DFT results

crystal  system  theory  result
aqueous [Fe(C7H6N2)(H2O)5]³⁺  octahedral, sextet, ligand bound by 1 ring N, protonated at ring N; ligand, in any protonation state: benzimidazole  ωB97M-V/SMD//B3LYP-D4 with no outer waters  IAO charge on Fe 1.99 e; intrinsic atomic orbital charge on the benzimidazole ligand 0.27 e; mean IAO charge of the aqua ligands 0.15 e; partial charge on the most positive H atom from intrinsic atomic orbital analysis 0.457 e; Fe spin population 4.39
aqueous [Fe(C$_{2}$O$_{4}$)$_{2}$(H$_{2}$O)$_{2}$]²⁻ ion  octahedral, quintet, ligand bound by 4 carboxyl O; ligand, in any protonation state: oxalate  ωB97M-V/SMD//B3LYP-D4 with no outer waters  IAO charge on Fe 1.40 e; mean intrinsic atomic orbital charge per oxalate ligand -1.77 e; mean IAO charge of the aqua ligands 0.07 e; partial charge on the most positive H atom from intrinsic atomic orbital analysis 0.429 e; Fe spin population 3.77